First-principles data

orthorhombic TiSi$_2$ (titanium disilicide) [Cmcm], B$_{i}$ center, energetically preferred site, B with 3 Si and 2 Ti neighbors; r2SCAN; lowest of the three local vibrational mode energies of B (host atoms fixed) 68 meV; B vibrational energy ħω (middle of three modes, frozen host lattice) 99 meV; ħω_max of the three B modes (fixed host) 99 meV
TaSi2 [P6222], B migration by the interstitial mechanism, at the highest saddle for diffusion within the (001) plane, B next to 2 Si and 1 Ta, host Si displaced off the lattice sites; r2SCAN; lower B vibrational frequency ħω normal to the jump path in a rigid host lattice 53 meV; ħω of B (stiffer of two modes perpendicular to the path, fixed host) 109 meV